Simulation summary

HgZnSeS (R3m) by derived from AMSET without the carriers' screening of phonons (r²SCAN's bands fitted to HSE06's, with spin-orbit coupling), and from the phonons' Boltzmann equation (r²SCAN+rVV10) -> n-type zT_max at 900 K with κ_lat extrapolated from 300 K 0.62
K2HgSnSe4 (I-42m) by derived from AMSET without the carriers' screening of phonons (r²SCAN's bands fitted to HSE06's, with spin-orbit coupling), and from the phonons' Boltzmann equation (r²SCAN+rVV10) -> n-type zT_max at 900 K with κ_lat extrapolated from 300 K 1.547
Ca3Cu2As4O16 (No. 1) by derived from AMSET without the carriers' screening of phonons (r²SCAN's bands fitted to HSE06's, with spin-orbit coupling), and from the phonons' Boltzmann equation (r²SCAN+U) -> n-type zT_max at 900 K with κ_lat extrapolated from 300 K 0.0057
zircon-type YAsO4 (I41/amd) by derived from AMSET without the carriers' screening of phonons (r²SCAN's bands fitted to HSE06's, with spin-orbit coupling), and from the phonons' Boltzmann equation (r²SCAN) -> n-type zT_max at 900 K with κ_lat extrapolated from 300 K 0.0407
ordered Ga0.5Al0.5Sb (No. 122), temperature: 300 by derived from AMSET without the carriers' screening of phonons (r²SCAN's bands fitted to HSE06's, with spin-orbit coupling), and from the phonons' Boltzmann equation (r²SCAN) -> n-type zT_max at 900 K with κ_lat extrapolated from 300 K 0.604
ordered ZnSe0.25S0.75 (No. 160) by derived from AMSET without the carriers' screening of phonons (r²SCAN's bands fitted to HSE06's, with spin-orbit coupling), and from the phonons' Boltzmann equation (r²SCAN) -> n-type zT_max at 900 K with κ_lat extrapolated from 300 K 0.077
monoclinic Ga2S3 (No. 9) by derived from AMSET without the carriers' screening of phonons (r²SCAN's bands fitted to HSE06's, with spin-orbit coupling), and from the phonons' Boltzmann equation (r²SCAN) -> n-type zT_max at 900 K with κ_lat extrapolated from 300 K 0.116
ordered Sr0.5Ca0.5O2 (No. 5) by derived from AMSET without the carriers' screening of phonons (r²SCAN's bands fitted to HSE06's, with spin-orbit coupling), and from the phonons' Boltzmann equation (r²SCAN) -> n-type zT_max at 900 K with κ_lat extrapolated from 300 K 0.1743
Al2CS (No. 122) by derived from AMSET without the carriers' screening of phonons (r²SCAN's bands fitted to HSE06's, with spin-orbit coupling), and from the phonons' Boltzmann equation (r²SCAN) -> n-type zT_max at 900 K with κ_lat extrapolated from 300 K 0.053
BiLa3O7 (No. 63) by derived from AMSET without the carriers' screening of phonons (r²SCAN's bands fitted to HSE06's, with spin-orbit coupling), and from the phonons' Boltzmann equation (r²SCAN) -> n-type zT_max at 900 K with κ_lat extrapolated from 300 K 0.11
PbGeO3 (R-3) by derived from AMSET without the carriers' screening of phonons (r²SCAN's bands fitted to HSE06's, with spin-orbit coupling), and from the phonons' Boltzmann equation (r²SCAN+rVV10) -> n-type zT_max at 900 K with κ_lat extrapolated from 300 K 0.139
Cu2PbO2 (No. 15) by derived from AMSET without the carriers' screening of phonons (r²SCAN's bands fitted to HSE06's, with spin-orbit coupling), and from the phonons' Boltzmann equation (r²SCAN) -> n-type zT_max at 900 K with κ_lat extrapolated from 300 K 0.3935
MgZn4Se5 (I-4), temperature: 300 by derived from AMSET without the carriers' screening of phonons (r²SCAN's bands fitted to HSE06's, with spin-orbit coupling), and from the phonons' Boltzmann equation (r²SCAN+rVV10) -> n-type zT_max at 900 K with κ_lat extrapolated from 300 K 0.108
AlInZn3O6 (No. 160) by derived from AMSET without the carriers' screening of phonons (r²SCAN's bands fitted to HSE06's, with spin-orbit coupling), and from the phonons' Boltzmann equation (r²SCAN) -> n-type zT_max at 900 K with κ_lat extrapolated from 300 K 0.0247
ordered Mg0.75Zn0.25S (No. 215) by derived from AMSET without the carriers' screening of phonons (r²SCAN's bands fitted to HSE06's, with spin-orbit coupling), and from the phonons' Boltzmann equation (r²SCAN+rVV10) -> n-type zT_max at 900 K with κ_lat extrapolated from 300 K 0.059
GaSbS4 (No. 10) by derived from AMSET without the carriers' screening of phonons (r²SCAN's bands fitted to HSE06's, with spin-orbit coupling), and from the phonons' Boltzmann equation (r²SCAN+rVV10) -> n-type zT_max at 900 K with κ_lat extrapolated from 300 K 0.35
AlGaCu2Te2S2 (No. 5) by derived from AMSET without the carriers' screening of phonons (r²SCAN's bands fitted to HSE06's, with spin-orbit coupling), and from the phonons' Boltzmann equation (r²SCAN) -> n-type zT_max at 900 K with κ_lat extrapolated from 300 K 0.54
CaFe2O4-type Y2SrO4 by derived from AMSET without the carriers' screening of phonons (r²SCAN's bands fitted to HSE06's, with spin-orbit coupling), and from the phonons' Boltzmann equation (r²SCAN) -> n-type zT_max at 900 K with κ_lat extrapolated from 300 K 0.109
GaTlO2 (No. 46) by derived from AMSET without the carriers' screening of phonons (r²SCAN's bands fitted to HSE06's, with spin-orbit coupling), and from the phonons' Boltzmann equation (r²SCAN) -> n-type zT_max at 900 K with κ_lat extrapolated from 300 K 0.6798
BaZnCO3F2 (No. 176) by derived from AMSET without the carriers' screening of phonons (r²SCAN's bands fitted to HSE06's, with spin-orbit coupling), and from the phonons' Boltzmann equation (r²SCAN) -> n-type zT_max at 900 K with κ_lat extrapolated from 300 K 0.144
CdBi4Se7 (No. 11), temperature: 900, bands: hse06, carriers: electrons, doping: 19 by derived from AMSET without the carriers' screening of phonons (r²SCAN's bands fitted to HSE06's, with spin-orbit coupling), and from the phonons' Boltzmann equation (r²SCAN+rVV10) -> n-type zT_max at 900 K with κ_lat extrapolated from 300 K 0.832
Mg3CdTe4 (P-43m) by derived from AMSET without the carriers' screening of phonons (r²SCAN's bands fitted to HSE06's, with spin-orbit coupling), and from the phonons' Boltzmann equation (r²SCAN+rVV10) -> n-type zT_max at 900 K with κ_lat extrapolated from 300 K 0.219
PbSnO3 (R-3) by derived from AMSET without the carriers' screening of phonons (r²SCAN's bands fitted to HSE06's, with spin-orbit coupling), and from the phonons' Boltzmann equation (r²SCAN+rVV10) -> n-type zT_max at 900 K with κ_lat extrapolated from 300 K 0.228
alpha-Zn2V2O7 (C2/c) by derived from AMSET without the carriers' screening of phonons (r²SCAN's bands fitted to HSE06's, with spin-orbit coupling), and from the phonons' Boltzmann equation (r²SCAN) -> n-type zT_max at 900 K with κ_lat extrapolated from 300 K 0.152